Computed values

formula	system	theory	remark	C_Q(¹¹⁵In) [MHz]
amorphous InGaZnO4	In atom (bonded to 4 O; to 5 O without the defect; 3.93 Å from the defect) at interstitial H (charge -1; as a hydroxyl; nearest metals Ga at 2.3 Å, Ga at 2.4 Å, Zn at 2.4 Å, In at 2.6 Å and Zn at 2.7 Å)	LAK on r2SCAN geometries	such values missed their lab check, which had only other elements; a learned potential made the glass; it may ionize in a larger cell; metals trap two of the electrons, and in HSE06 such forms are almost never as stable as charge +1; includes a lasting rearrangement of the glass; the sign means little, as η is near 1	-44